Simulation summary

formula & case & theory & remark & ΔE_mix vs. isostructural 2D BN and 2D AlN [meV atom⁻¹] \\
\hline
Al3BN4 & freestanding sheet & MACE-MPA-0 (machine-learned potential) & doubtful: the cell and its end members may not have kept one structure & 146.6 \\
AlB2N3 & freestanding sheet & DFT-PBE & doubtful: the cell and its end members may not have kept one structure & 122.4 \\
AlBN2 & sheet & SevenNet-l3i5 (machine-learned potential) & doubtful: the cell and its end members may not have kept one structure & 232.0 \\